When an O vacancy with added H and F near the a-Al$_2$O$_3$/a-SiO$_2$ interface (distance from interface 1 into the amorphous Al$_2$O$_3$: 0.6 Å) is calculated with r²SCAN (remark: one site in one model; shallow levels aren't counted; includes a wider rearrangement of the stack), the thermodynamically stable charge state with E$_F$ at the valence band maximum of amorphous Al$_2$O$_3$ is 2 e and the stable charge state with the Fermi level at the conduction band minimum of a-Al$_2$O$_3$ is 0.00 e.